Simulation summary

DFT-HSE06 predicts that a (010)-oriented Sr2ZrTe4 surface in Pbam, orthorhombic (terminated by Te over Zr, from the bulk band edges) has an electron affinity of 4.7 eV.
DFT-r2SCAN gives a (0001)-oriented CsTa3O6(SeO3)2 surface in P-3m1, trigonal (terminated by half a layer of Cs over 3 O, from the bulk band edges) an electron affinity of 2.5 eV.
r2SCAN+rVV10 gives a (10-11)-oriented trigonal Te surface in P3121, trigonal (terminated by Te over Te and Te, from the bulk band edges) an electron affinity of 4.7 eV. In experiments on Te (P3121), the electron affinity is 4.44 eV (298 K).
DFT-r2SCAN gives a (10-11)-oriented surface of takedaite (Ca3(BO3)2) (terminated by O over CaBO, from the bulk band edges) an electron affinity of -1.6 eV.
r2SCAN+rVV10 predicts that the (001) surface of HIO3 in P212121 (ending in O over O, from the bulk band edges) has an electron affinity of 5.5 eV.
DFT-HSE06 predicts that the (110) surface of KBi2CuS4 in Cmc21 (ending in S over K, from the bulk band edges) has an electron affinity of 3.7 eV.
DFT-r2SCAN gives a (100)-oriented SrTm2S4 surface in Pnma, orthorhombic (terminated by Sr over S, from the bulk band edges) (remark: 4f levels left out) an electron affinity of 2.6 eV.
DFT-HSE06 predicts that a (-112)-oriented Ge8Se7S surface in P-1, triclinic (terminated by Se3S over 4 Se, from the bulk band edges) has an electron affinity of 4.0 eV.